Calculated properties

Compound; Space group; Case; Theory; Remark; Result
a free-standing (110) film of 8 cation layers cut from polar orthorhombic (Pca21) HfO2; -; polar axis c, with 1 H2O taken up on each face per 36 Å² cell; r²SCAN+rVV10; not checked against measurements; "mean bond length in cation layer 1 (counted from the surface, mean of both faces) 2.086 Å; mean bond length in cation layer 2 (counted from the surface, mean of both faces) 2.125 Å; mean bond length in cation layer 3 (counted from the surface, mean of both faces) 2.125 Å; mean bond length in cation layer 4 (counted from the surface, mean of both faces) 2.129 Å"
SiO2 on the (001) surface of relaxed Si0.25Ge0.75; -; "O atom (bonded to 2 Si at 1.61 to 1.62 Å with an angle of 160°; at the interface) in a stack"; PBEsol ΔSCF on HSE06 geometries; "atoms' shifts narrowly missed their lab check; one small model of the interface; the alloy is an ordered stand-in"; "core-level O 1s binding-energy shift (relative to the mean line inside the amorphous SiO2) -1.12 eV; initial-state part of the O 1s shift (relative to the mean line inside the amorphous SiO2) -0.01 eV; final-state (screening) part of the O 1s shift (relative to the mean line inside the amorphous SiO2) -1.11 eV"
bare Si(100), with buckled dimers (p(2×2)); -; I atom (bonded to Si of the surface) of reacted HI (split into I (on Si) and H (on Si)), coverage 0.85 per nm²; PBEsol ΔSCF on r²SCAN+rVV10 geometries; "not checked against measurements; other products may be lower"; core-level I 3d5/2 binding-energy shift (relative to I bonded to H in gaseous HI) -3.03 eV
amorphous InGaO_x (In/Ga = 3/1); -; O atom (bonded to 4 In at 2.12 to 2.39 Å), quenched, defect-free, sample ID 2; DFT (r2SCAN); "such values missed their lab check; a learned potential made the glass"; "quadrupole coupling C_Q of ¹⁷O 3.25 MHz; field-gradient asymmetry η 0.60"
a-SiO2 with a surface OH coverage of 4.1 per nm²; -; "reaction O-[C3H9Si]* + Ta(NMe2)5 → O-Ta(NMe2)4* + [C3H9Si]NMe2 (Ta(NMe2)5 = pentakis(dimethylamido)tantalum) at a full inhibitor layer of (dimethylamino)trimethylsilane (bound by SiMe3(NMe2) + H* → SiC3H9* + C2H7N; 2.8 per nm²), simulation cell cross-section 1.45 nm²"; rev-vdW-DF2//r²SCAN+rVV10; "not checked against measurements; from a constrained structure, not a true saddle; one patch of a glass that a learned potential made; the slab has a lower form"; "transition-state energy (relative to the separated reactants) 3.07 eV; activation barrier (from the adsorbed state) 3.66 eV"
P21/c ZrO2 co-doped with 12.5% La and 6.25% Si on the cation sublattice, charge-compensated by vacancies on 3.12% of O sites; -; stress-free, Zr26La4Si2O62 SQS supercell, one configuration; DFT (PBEsol); not checked against measurements; mean optical permittivity 5.04
cubic diamond (C); -; Al substitutional, q = +1, 2 unpaired spins; hybrid DFT (HSE06); rough, as its spin state depends on the k-points; "on-site force constant of Al (softest direction) 29.1 eV/Å²; on-site force constant of Al (intermediate direction) 29.1 eV/Å²; on-site force constant of Al (stiffest direction) 42.6 eV/Å²"
sinoite (Si2ON2); -; Ta at the Si position; hybrid DFT (HSE06); this charge state isn't settled; "distance from the Ta atom to its nearest neighbour, O (charge +1) 1.84 Å; displacement of the Ta atom from the lattice site (charge +1) 0.12 Å; distance from the Ta atom to its nearest neighbour, O (charge 0) 1.87 Å; displacement of the Ta atom from the lattice site (charge 0) 0.23 Å; distance from the Ta atom to its nearest neighbour, O (charge -2) 1.79 Å; displacement of the Ta atom from the lattice site (charge -2) 0.69 Å"
the gas-phase ion-pair formation e⁻ + SOCl → SCl⁺ + O⁻ + e⁻; -; -; PBE0-D3(BJ)//ωB97X-D3(BJ); not checked against measurements; thermochemical threshold energy at 0 K 12.96 eV
wurtzite AlN with Zn on 8.33% of the cation sites and Ti on 8.33% of the cation sites; -; (0001) film at +2% biaxial strain, one quasi-random Al40Zn4Ti4N48 cell; r²SCAN+rVV10; -; "mean Born effective charge of N (perpendicular to c) -2.60 e; mean Born effective charge of N (along c) -2.84 e"
bare (0001) face of cobalt; -; "reaction C4H9S* → C4H8 + SH* at a full inhibitor layer of butanethiol (bound by BuSH → C4H9S* + ½ H2; 6.1 per nm²), simulation cell cross-section 1.47 nm²"; transition-state theory on r²SCAN+rVV10; "this method missed its lab check on layers' densities and losses; a higher saddle may lie on the way; with estimated vibrations"; "Arrhenius activation energy of the forward reaction (250 °C) 2.11 eV; log10 of the prefactor of the forward reaction in s⁻¹ (250 °C) 13.2; log10 of the rate constant of the forward reaction in s⁻¹ (250 °C) -7.2; log10 of the reverse rate constant in s⁻¹ (250 °C) 1.6"
YAlSi; Cmcm; r2SCAN structure, axes a < c < b; hybrid DFT (HSE06); -; "ballistic conductance per area (across the (001) plane) 0.360 ×10¹⁵ S/m²; ballistic conductance per area (across the (100) plane) 0.501 ×10¹⁵ S/m²; ballistic conductance per area (across the (010) plane) 0.264 ×10¹⁵ S/m²; ballistic conductance per area (across the (110) plane) 0.476 ×10¹⁵ S/m²; ballistic conductance per area (across the (101) plane) 0.450 ×10¹⁵ S/m²; ballistic conductance per area (across the (011) plane) 0.350 ×10¹⁵ S/m²"
TiN; Fm-3m; Cu at the N position; DFT (r2SCAN); not checked against measurements; solution energy (against bulk Cu and N2) 6.52 eV
indium-doped wurtzite AlN (16.7% of cation sites); -; (0001) layer biaxially strained by -2%, one quasi-random Al40In8N48 structure, one polar domain; DFT-LDA; not checked against measurements; "piezoelectric constant e33 1.13 C/m²; piezoelectric constant e31 -0.76 C/m²; piezoelectric constant e15 -0.53 C/m²; piezoelectric constant e31,f of a clamped film -1.08 C/m²"
single adsorbed molybdenum atom on a pseudomorphic molybdenum double layer supported on W(110); -; -; r²SCAN+rVV10; "this method missed its lab check on metal adatoms; the added element's arrangement is assumed"; adsorption energy from the free atom (negative if bound) -4.788 eV
isolated neutral Cu–Pd diatomic system; -; lowest-lying state found, taken as positive with the positive pole at Pd; scalar-relativistic r²SCAN; -; "dipole moment (1.3 Å apart) 0.94 D; dipole moment (1.4 Å apart) 1.00 D; dipole moment (1.5 Å apart) 0.92 D; dipole moment (1.6 Å apart) 0.81 D; dipole moment (1.8 Å apart) 0.60 D; dipole moment (2 Å apart) 0.48 D"
isolated neutral Mn–Ge diatomic system; -; zero of energy at infinitely separated atoms, lowest electronic state obtained; scalar-relativistic Hartree-Fock; not checked against measurements; "interaction energy (0.6 Å apart) 698.3 eV; interaction energy (0.7 Å apart) 420.1 eV; interaction energy (0.8 Å apart) 265.0 eV; interaction energy (0.9 Å apart) 168.8 eV; interaction energy (1 Å apart) 108.1 eV; interaction energy (1.1 Å apart) 69.96 eV"
an O vacancy near the interface of Al2O3 on 4H-SiC(0001); -; 1.8 Å into the amorphous Al2O3 from interface 2, the C face, (000-1), of 4H-SiC against Al2O3, at a site bonded to 3 Al; HISS; "one site in one model; includes a wider rearrangement of the stack; not converged with the cell's size; a lower structure may be missing; the same calculation in HSE06 missed its lab check"; transition level above valence band of 4H-SiC (+2/+1) 1.22 eV
short-circuited MoN(0001)/Ga0.67Sc0.33N(0001)/MoN(0001) capacitor with a wurtzite film and Mo-terminated electrodes; -; 8 cation planes thick, ordered alloy with zigzag chains of the rarer cation, NiAs-type MoN strained to fit the film, single domain; LDA on r²SCAN+rVV10 geometries; "the same calculation in r2SCAN+rVV10 missed its lab check; an interface reacted; includes any change in the interface's bonding"; change in the electron barrier on polarization switching (pointing away from the electrode minus toward it) 0.01 eV
WI4/t-WSi2(112) (Si-terminated); -; -; optB88-vdW//rev-vdW-DF2; "the same calculation in rev-vdW-DF2 missed its lab check; the surface itself rearranges; some starts fell apart, so it may be short-lived"; "adsorption energy (negative if bound) -3.76 eV; formation energy (against W(s), HI(g) and H2(g)) -4.26 eV"
reaction Ru(C2H5)Cp(CO)* → Ru(C2H5)(Cp)* + CO* on Ru(0001); -; -; optB88-vdW//rev-vdW-DF2; this method puts whole depositions too far uphill; reaction energy (each species adsorbed separately) -0.18 eV
bare Pt(111); -; "surface Pt atom (bonded to 9 Pt, and to C of the adsorbate; 0.2 Å above the adsorbate-free surface's top heavy atom; one of 2 alike) beside the adsorbed product of the step Ru(dmbd)(CO)3 → Ru(dmbd)(CO)2* + CO* (dmbd = 2,3-dimethylbutadiene), coverage 0.94 per nm²"; r²SCAN on r²SCAN+rVV10 geometries; "the program warned about the relaxation's electronic state; the product may have lower forms"; "Bader charge of Pt (ground state) 0.02 e; Bader charge of Pt (with the core hole, counting its charge) 0.07 e; range of the initial-state Pt 4f7/2 shifts over the like atoms (highest less lowest) 0.13 eV"
isolated neutral V–Zn diatomic system; -; zero of energy at infinitely separated atoms, lowest electronic state obtained; scalar-relativistic LDA; not checked against measurements; "interaction energy (0.25 Å apart) 7508.4 eV; interaction energy (0.3 Å apart) 4847.5 eV; interaction energy (0.35 Å apart) 3307.6 eV; interaction energy (0.4 Å apart) 2357.6 eV; interaction energy (0.45 Å apart) 1653.6 eV; interaction energy (0.5 Å apart) 1161.1 eV"
oxygen-deficient antipolar Pbca Hf0.5Zr0.5O2 with cation fractions of 12.5% Y and 6.25% Ge compensated by vacancies at 3.12% of the oxygen positions; -; stress-free, Hf13Zr13Y4Ge2O62 SQS supercell, one configuration; r²SCAN+rVV10; -; volume per cation site 33.73 Å³
amorphous indium gallium zinc oxide (In:Ga:Zn = 1:4:1 in atomic ratio) with interstitial oxygen; -; site geometry at q = 0: peroxide, O(1)–Ga 1.90 Å, O(1)–Zn 2.00 Å, O(2)–Ga 2.00, 2.18 Å; DFT (r2SCAN); "a learned potential made the glass; not checked against measurements, and a related check on crystals missed; one site in one model"; transition level above valence band (0/-2) 0.31 eV
gaseous TeOBr⁻; -; singlet, anion of: bromooxotellurium; ωB97X-D3(BJ); a ground state's spin is unsure; "Te-O distance 1.839 Å; Te-Br distance 2.623 Å; Br-Te-O angle 105 degrees"
the gas-phase reaction Al(MeCp)I2 → Al(MeCp)I + I; -; -; a collision-limit estimate on CCSD(T)//PBE0-D3(BJ) with Lindemann falloff; not checked against measurements; log10 of an upper bound on the rate constant in s⁻¹ (300 °C, in 100 Pa of N2) -11.9
corundum (Al2O3); -; Fe at the Al position, charge +2, spin 3/2, about C3 symmetry, nucleus: Al with 6 O at 1.82 to 2.03 Å, 2.84 Å from the atom with the most spin, mean of 3 alike; PBEsol on HSE06 geometries; the isotropic part lacks core polarization; "isotropic ²⁷Al hyperfine coupling a 3.25 MHz; axial ²⁷Al hyperfine coupling b (A∥ = a + 2b) 1.05 MHz"
LaF3(0001) surface; -; reaction LaBr3* → La vacancy + LaBr3(g) at a top La atom (originally bonded to 9 F), 1.33 nm^2 surface supercell; RPBE//r²SCAN+rVV10; not checked against measurements; desorption energy of the etch product 2.97 eV
bare (111) face of copper; -; "bis(ethylcyclopentadienyl)ruthenium adsorbed on a full inhibitor layer of trichloro(propyl)silane (bound by Si(nPr)Cl3 → SiC3H7Cl2* + Cl*; 2.0 per nm²), simulation cell cross-section 1.48 nm²"; r²SCAN+rVV10; -; "shortest distance from the molecule's H to an inhibitor's H 2.20 Å; height of the precursor's Ru above the undisturbed layer's top heavy atom 2.6 Å; net Bader charge of the adsorbed molecule 0.03 e"
3-atom rhodium nucleus on the clean TaC(100) surface; -; most stable 3D or vertical isomer; r²SCAN+rVV10; -; "shortest Rh-Rh distance within the cluster 2.46 Å; shortest distance to a surface C atom 1.93 Å; net Bader charge on the cluster -0.93 e; net Hirshfeld spin moment on the cluster 1.5 μB; adhesion energy against the free cluster frozen in this shape (positive if bound) 8.14 eV"
interfacial Si dangling bond (C₃ back-bonds) at nitrided SiO2 on polar 4H-SiC; -; 0.7 Å into the 4H-SiC from interface 1, the Si face, (0001), of 4H-SiC against nitrided SiO2, total charge 0, reaction: Si• + HF → Si-F + H; hybrid DFT (HSE06); "one path at one site in one model; the reactants have a lower arrangement; not checked against measurements"; energy of the initial state relative to the neutral dangling bond alone and HF in the gas 0.19 eV